First-principles data

AK13 gives Sr₂MnSnO₆ in I4/m, no. 87 (+1.2% biaxial strain parallel to (001)) a calculated band gap E_g of 0.92 eV.